r²SCAN+rVV10 gives the reaction O-H* + InCp → O-In* + CpH (InCp = (cyclopentadienyl)indium) at a full inhibitor layer of (dimethylamino)trimethylsilane (bound by SiMe3(NMe2) + H* → SiC3H9* + C2H7N; 2.8 per nm²) on OH-terminated amorphous SiO<sub>2</sub> (4.1 OH nm⁻²) (simulation cell cross-section 1.45 nm²) (remark: not checked against measurements; one patch of a glass that a learned potential made; the slab has a lower form) a TS energy relative to separated reactants of 1.10 eV, an activation energy from the adsorbed state of 1.54 eV, a transition-state energy difference between the inhibited and uninhibited surfaces (inhibited − uninhibited, each at its best site) of 1.11 eV, a final-state energy with products adsorbed, relative to reactants at infinite separation of -0.08 eV and a ΔE<sub>rxn</sub> (separated reactants → separated products) of 0.21 eV.
HSE06 gives C on Al's site in wurtzite AlN in P63mc (charge +2, spin 1/2, about Cs symmetry, nucleus: Al with 4 N at 1.89 to 1.90 Å, 4.61 Å from the atom with the most spin, mean of 2 alike) an aluminum-27 nuclear quadrupole coupling eQV_zz/h of 1.65 MHz, a quadrupolar asymmetry parameter η<sub>Q</sub> of 0.65, a spin density integrated over the atom's Voronoi cell of 0.004 electrons, a PAW-sphere s spin population of the atom of 0.001 electrons, a N<sub>p</sub>↑ − N<sub>p</sub>↓ in the atom's PAW sphere of 0.002 electrons and a N<sub>d</sub>↑ − N<sub>d</sub>↓ in the atom's PAW sphere of 0.001 electrons.